Simulation summary

| crystal | symmetry | system | method | remark | direct NMP hole capture cross section, 300 K, charge state -1 [cm²] |
|---|---|---|---|---|---|
| monoclinic HfO₂ | P2₁/c | substitutional rhodium impurity at the hafnium site, total magnetic moment 1 μB for q = 0 and 0 μB for q = -1 | DD-r²SCAN + one-dimensional multiphonon theory with HSE06 coupling | the host also self-traps holes; from an extrapolated curve; other routes probably dominate; such values missed their lab check badly, and real capture can be far faster | 6e-20 |